Calculated properties

r²SCAN predicts that TiIrCuIn in No. 216 (using the ZrIrCuIn cell parameters) has a K0 of 114 GPa.

r²SCAN predicts that ordered Mg0.5Cd0.5Te in No. 115 has a K0 of 39 GPa.

r²SCAN gives kesterite Ag2ZnSiS4 a K0 of 69 GPa.

PET-OMat-S (machine-learned potential) gives Na9AsTe3 in No. 221 a K0 of 19 GPa.

MACE-MPA-0 (machine-learned potential) predicts that VNi7 in No. 187 (using the HfNi7 cell parameters) has a K0 of 139 GPa.

SevenNet-l3i5 (machine-learned potential) gives Pt5Cu in No. 38 a K0 of 207 GPa.

PBEsol gives OsGa2 in No. 70 a K0 of 204 GPa.

MACE-MPA-0 (machine-learned potential) gives WRu2Zn in No. 225 a K0 of 304 GPa.

PBEsol predicts that CsInCdCl6 in P312 has a K0 of 17 GPa.

PET-OMat-S (machine-learned potential) predicts that V4CuTe8 in No. 216 has a K0 of 44 GPa.

r²SCAN predicts that La3Ru2Ge3 in No. 12 has a K0 of 63 GPa.

PET-MAD-S 1.6 (machine-learned potential) gives Y2ScAlN4 in Pmmm a K0 of 173 GPa.

r²SCAN+D3(BJ) gives Al2SeS in P21/m (on the lattice of Ga2SeS) (remark: doubtful) a K0 of 37 GPa.

PBEsol predicts that Ta3HgN in Cmcm has a K0 of 221 GPa.

PBEsol gives V2WMo2 in No. 166 a K0 of 257 GPa.

r²SCAN predicts that La2Te2HF in No. 187 has a K0 of 68 GPa.

MACE-MPA-0 (machine-learned potential) gives Lu3AlO in No. 221 a K0 of 83 GPa.

PBEsol gives ordered GaSb0.5P0.5 in No. 26 a K0 of 65 GPa.

r²SCAN gives ordered Sr5N2Se0.5S1.5 in No. 1 a K0 of 51 GPa.

PET-OMat-S (machine-learned potential) predicts that Sr2UZnO6 in No. 225 has a K0 of 115 GPa.

HISS predicts that Sc4Bi2PSe in No. 123 has a K0 of 81 GPa.

PET-OMAD-S (machine-learned potential) gives Cu3BrI2 in No. 44 a K0 of 50 GPa.

SevenNet-0 (machine-learned potential) predicts that ReCo3 in No. 194 has a K0 of 298 GPa.

PBEsol gives Hf2TiNi4Ge4 in Immm a K0 of 174 GPa.